DFT results

- Mg at the Σ5 (310)[001] symmetric tilt grain boundary in bcc Mo, substituting on the most compressed Mo site, one solute atom per 0.78 nm²: r2SCAN meta-GGA (remark: this method missed its lab check) segregation energy relative to a substitutional site in bulk Mo (negative = favorable segregation) 0.12 eV